Computed values

When the reaction HBr(g) → HBr(surface, split or whole) on rearranged configuration of clean monoclinic ZrO$_{2}$(001) after HBr adsorption at 11.2 molecules/nm² (1.07 nm² surface cell) is calculated with r2SCAN+rVV10 (remark: not checked against measurements; a rebuilt layer, which a real surface needn't reach), the mean ΔE$_{rxn}$ from zero up to this coverage is -1.25 eV and the average reaction energy from 8.4 per nm² to this coverage is -0.62 eV. When the reaction O(surface) + F2(g) → 2 F(surface) + 1/2 O2(g) on rearranged form of fluorinated α-Al2O3(1-102), with terminal F and bridging F, after replacing 1.6 O per nm² by 2 F each (1.22 nm² surface cell) is calculated with HSE06//r2SCAN+rVV10 (remark: not checked against measurements; a rebuilt layer, which a real surface needn't reach), the mean ΔE$_{rxn}$ from zero up to this coverage is -4.80 eV.